DFT results

Within SevenNet-0 (machine-learned potential), orthorhombic nickel phosphide (NiP) (Cmcm) is found to have a formation energy of -0.41 eV per atom. anatase (TiO2) (-1% [100] uniaxial strain) was studied in MS0, where its median optical excitation energy equals 6.113 eV, its E_strain equals 1.079 meV/atom and its tension-positive uniaxial stress equals -2.788 GPa. Within HSE06, Pb2Cd2S3Se (P4/mmm) (remark: doubtful: it includes the strain energy of another functional's geometry) is found to have a formation energy of -0.49 eV per atom. hexagonal Ti-W-Ir compound TiWIr6 (P-6m2) was studied in HSE06, where its formation energy equals -0.68 eV per atom.